## Ag2B2S3Se (P1), P1 order with 42% unlike pairs
optB88-vdW results
remark: doubtful: it includes the strain energy of another functional's geometry
energy difference ΔE with respect to the C2 arrangement having 46% dissimilar-atom pairs: 3.513 meV atom⁻¹